compound	system	theory	remark	result
bare (100) face of TiN	reaction MoCl5 → MoCl4* + Cl* at a full inhibitor layer of butanal (bound by butanal → C4H7O* + ½ H2; 5.6 per nm²), less one molecule per cell,, supercell area of 1.78 nm²	optB88-vdW//r²SCAN+rVV10	not checked against measurements; from a constrained structure, not a true saddle	transition-state energy relative to the separated reactants -1.14 eV; E_TS(inhibited) − E_TS(uninhibited), each at its best site 3.93 eV
amorphous SiO2 with 4.1 OH/nm²	reaction O-H* + Ru(dmpd)2 → O-Ru(dmpd)* + Hdmpd (Ru(dmpd)2 = bis(2,4-dimethylpentadienyl)ruthenium) at a full inhibitor layer of (dimethylamino)trimethylsilane (bound by SiMe3(NMe2) + H* → SiC3H9* + C2H7N; 2.8 per nm²), less one molecule per cell,, supercell area of 1.45 nm²	rev-vdW-DF2//r²SCAN+rVV10	not checked against measurements; one patch of a glass that a learned potential made; the slab has a lower form	transition-state energy relative to the separated reactants 0.70 eV; energy barrier with respect to the adsorbed state 1.39 eV; E_TS(inhibited) − E_TS(uninhibited), each at its best site 0.52 eV; reaction energy from the separated reactants to the adsorbed products 0.40 eV; ΔE_r for non-interacting reactants going to non-interacting products 1.06 eV
(0001) surface of wurtzite CoO bearing 5.7 bridging OH groups per square nanometre, representing cobalt native oxide	reaction O-H* + Hf(NMe2)4 → O-Hf(NMe2)3* + HNMe2 (Hf(NMe2)4 = tetrakis(dimethylamido)hafnium) at a full inhibitor layer of butanethiol (bound by BuSH + OH* → C4H9S* + H2O; 5.7 per nm²), less one molecule per cell,, supercell area of 1.40 nm²	HSE06-D3(BJ)//r²SCAN+rVV10	not checked against measurements; from a constrained structure, not a true saddle	transition-state energy relative to the separated reactants 3.17 eV; energy barrier with respect to the adsorbed state 3.75 eV
clean Mo(110) surface	reaction MoO2(acac)2 → C10H13MoO6* + H* (by C-H scission; MoO2(acac)2 = bis(acetylacetonato)dioxomolybdenum) at a full inhibitor layer of bis(dimethylamino)dimethylsilane (bound by SiMe2(NMe2)2 → SiC6H17N2* + ½ H2; 2.0 per nm²), less one molecule per cell,, supercell area of 1.54 nm²	optB88-vdW//r²SCAN+rVV10	not checked against measurements	transition-state energy relative to the separated reactants -4.63 eV; energy barrier with respect to the adsorbed state 0.79 eV; E_TS(inhibited) − E_TS(uninhibited), each at its best site 1.11 eV; reaction energy from the separated reactants to the adsorbed products -5.49 eV
amorphous Al2O3 with 7.2 OH/nm²	reaction [C6H6N]* + Mo(NtBu)2(NMe2)2 → NMe2* + [C6H6N]Mo(NtBu)2(NMe2) (Mo(NtBu)2(NMe2)2 = bis(tert-butylimido)bis(dimethylamido)molybdenum) at a full inhibitor layer of aniline (bound by aniline + OH* → C6H6N* + H2O; 4.5 per nm²), supercell area of 1.11 nm²	rev-vdW-DF2//r²SCAN+rVV10	not checked against measurements; a higher saddle may lie on the way; a surface atom is drawn up, over an unknown barrier; an inhibitor lifts off the surface, over an unknown barrier; from a constrained structure, not a true saddle; includes a rearrangement of the surface; one patch of a glass that a learned potential made; the slab has a lower form; the top may be a constrained point on the way into the layer	transition-state energy relative to the separated reactants 2.38 eV
hydroxylated monoclinic ZrO2(-111), with 4.5 bridging OH per nm²	reaction [C4H8O]H* + Ru(EtCp)2 → [C4H8O]Ru(EtCp)* + EtCpH (Ru(EtCp)2 = bis(ethylcyclopentadienyl)ruthenium) at a full inhibitor layer of butanal (bound by butanal + H* → C4H9O*; 3.0 per nm²), 1.33 nm² cell	HSE06-D3(BJ)//r²SCAN+rVV10	not checked against measurements; from a constrained structure, not a true saddle	transition-state energy relative to the separated reactants 1.55 eV; energy barrier with respect to the adsorbed state 2.31 eV
amorphous Si3N4 surface with 4.3 NH2 nm⁻² and 4.3 NH nm⁻²	reaction N-H* + MoO2Cl2 → N-MoO2Cl* + HCl at a full inhibitor layer of acetic acid (bound by AcOH + NH2* → C2H3O2* + NH3; 4.3 per nm²), less one molecule per cell,, supercell area of 1.16 nm²	optB88-vdW//r²SCAN+rVV10	not checked against measurements; its edge-sharing tetrahedra may be unusually reactive; one patch of a glass that a learned potential made; the slab has a lower form	transition-state energy relative to the separated reactants -0.11 eV; energy barrier with respect to the adsorbed state 1.18 eV; reaction energy from the separated reactants to the adsorbed products -0.51 eV; ΔE_r for non-interacting reactants going to non-interacting products -0.08 eV
amorphous HfO2 with 6.7 OH per nm²	reaction Hf(NMe2)4 → HfC8H24N4(H)* (in which the surface's O-H bond parts, with what it took from the surface in brackets; Hf(NMe2)4 = tetrakis(dimethylamido)hafnium) at a full inhibitor layer of (diethylamino)trimethylsilane (bound by SiMe3(NEt2) + H* → SiC3H9* + C4H11N; 2.5 per nm²), 1.19 nm² cell	ωB97M-V//r²SCAN+rVV10	not checked against measurements; one patch of a glass that a learned potential made	transition-state energy relative to the separated reactants -0.58 eV; energy barrier with respect to the adsorbed state 0.44 eV; E_TS(inhibited) − E_TS(uninhibited), each at its best site 2.07 eV